Compound	System	Theory	Remark	Polarisation along the film normal at mid-thickness as a proportion of its bulk value [%]
ferroelectric Pca2_1 Hf0.5Zr0.5O2(111) film sandwiched between Ru(0001) electrodes under short-circuit conditions	6 cation planes thick, ordered alloy, hcp Ru strained to fit the film, abrupt single-domain model, polarization counted from cubic fluorite, with 1/4 O added for each outermost cation at its top interface, polarized toward the top interface	r2SCAN+rVV10	not checked against measurements	107
short-circuited metal-ferroelectric-metal capacitor of P4mm PbTiO3(001) with RuO2-terminated SrRuO3(001) as the metal	25 cation planes thick, ending in PbO, cubic perovskite SrRuO3 strained to fit the film, abrupt single-domain model	r2SCAN+rVV10	not checked against measurements; carriers spilled into the film in r2SCAN+rVV10, so barriers and fields reflect a pinned band edge, not the interface	85